Computed values

According to MEAM (force field), wurtzite aluminium nitride (-1% isotropic strain within the (0001) plane) has a lowest zone-centre optic mode frequency (negative when imaginary) of 182.7 1/cm.

At the SCAN level, BFeNi (space group #69) shows a magnetic moment of 0.84 μ_B/atom.

At the SevenNet-l3i5 (machine-learned potential) level, AgAl3 (space group #65) shows an enthalpy of formation of 0.03 eV/atom.

According to PET-OMAD-S (machine-learned potential), ordered In0.75Ga0.25N (space group #6) (-2% isotropic strain within the (001) plane) has a V/N of 14.1 Å^3/atom.

According to revPBE, an atomically thin sheet of SSeSn2Te4Zr (remark: doubtful: it includes the strain energy of another functional's geometry) has an enthalpy of formation of -0.44 eV/atom.

According to r²SCAN, Ba3SrTa2O9 (space group P63/mmc) has a hole eff. mass (directional harmonic avg.) of 2.625 m₀.

At the DFT-LDA level, an atomically thin sheet of MoReSe4 (biaxial in-plane strain ε = -0.5%) shows a density of states N(E) averaged over approximately EF ± 0.2 eV of 0.398 states/eV per atom, an energy difference ΔE with respect to the unstrained lattice of 0.746 meV per atom and a mean normal membrane stress (tension positive) of -0.654 N/m.

According to r²SCAN, CrMo3N4 (space group #164) (uniaxially strained by +0.8% along [1-100]) has a V/N of 9.5 Å^3/atom.